First-principles data

We ran PET-OMAD-S (machine-learned potential) on the (100) surface of Sc2PdSi2 (P4/mbm) (12.6 Å film) and found that its specific surface energy is 1.75 J m-2.

We ran r²SCAN+D3(BJ) on neutral Hf_i in ZrHfSe3Te (Pm, no. 6) (24-atom supercell) and found that its maximum host-atom displacement is 0.174 Å.

When Cd substituting for Nb in A15 Nb3Al (Pm-3n) (1 in 24) is calculated with r²SCAN+SOC, the near-Fermi-level density of states (DOS, window half-width ≈ 0.4 eV) is 0.962 states/eV per atom.

When neutral Va_Cs in CrNaCs2F6 (Fm-3m, no. 225) (40-atom simulation cell, with respect to the elemental phases) is calculated with r²SCAN+rVV10, the defect formation enthalpy ΔHf is 5.29 eV.